Simulation summary

compound & case & method & remark & energy of the molecule beside the bond before it reacts (relative to the free gas and the empty glass) [eV] \\
\hline
OSG (SiCOH) with two methyl groups per three Si atoms (modeled as Si$_{27}$C$_{18}$O$_{45}$H$_{54}$) & reaction Si-O + H2S → Si-SH + H-O of one molecule with one Si-O bond, attack at Si bearing 3 O and 1 C, leaving O attached to 2 Si with a bond angle of 134°, at one 1.64 Å bond selected for a low-energy product & r2SCAN+rVV10 & not checked against measurements; the glass is a bond-switching model; includes a lasting rearrangement of the glass & -0.15 \\
hydrogenated amorphous silicon carbonitride (SiCN:H) with 39% H (modelled as Si36N22C28H54) & reaction Si-H + HCl → Si-Cl + H2 of one molecule with one Si-H bond, at one 1.49 Å bond picked as typical, with the attacked Si bonded to 1 H, 2 N and 1 C, and the leaving H to 1 Si & r2SCAN on r2SCAN+rVV10 geometries & not checked against measurements; the glass is a bond-switching model & -0.03 \\